DFT results

trigonal CN$_3$Nb$_2$W$_2$ (P3m1, No. 156) by GGA-PBEsol → formation energy -0.76 eV/atom
tetragonal Si$_2$Zr (I4/mmm, No. 139) by r²SCAN → density of states within about 0.2 eV of the Fermi level 0.700 states/eV per atom, mean Fermi velocity 5.251 10⁵ m/s, Drude plasma energy (mean over directions) 6.509 eV, Drude plasma energy (in the basal plane) 6.740 eV, Drude plasma energy (along c) 6.020 eV, resistivity times mean free path, ρλ (mean over directions) 7.713 10⁻¹⁶ Ω m²
monoclinic Br$_2$I$_4$NaRb$_2$Rh (C2/m, No. 12) by r2SCAN+D3(BJ) → highest zone-centre vibration of the computed cell 242.0 cm⁻¹, energy of mixing from Rb2NaRhBr6 and Rb2NaRhI6 in the P-3m1 structure -3.121 meV/atom
rhombohedral Bi$_6$CaPt$_5$ (R32, No. 155) by GGA-PBEsol → formation energy -0.13 eV/atom